Calculations on C$_{7}$H$_{2}$BrF$_{4}$NO (P-1, no. 2) with r2SCAN+rVV10 yield a C$_{24}$ of -2.7 GPa, a C$_{25}$ of -1.1 GPa, a C$_{26}$ of 6.6 GPa, a C$_{34}$ of -4.4 GPa, a C$_{35}$ of 18.6 GPa and a C$_{36}$ of 0.4 GPa.